PET-MAD-S 1.6 (machine-learned potential) run on CsRbCd₂P₂ in P3̄m1, trigonal finished: V/N = 31 A^3/atom
DFT-PBEsol run on NdRu₂P₂ in I4/mmm, tetragonal (remark: not the ground state) finished: V/N = 16 A^3/atom
DFT-HSE06 run on Ga₂SiSe in I4̄2d, tetragonal finished: V/N = 23 A^3/atom
r2SCAN+SOC run on LaGa₂Al₄ in Cmmm, orthorhombic finished: V/N = 19 A^3/atom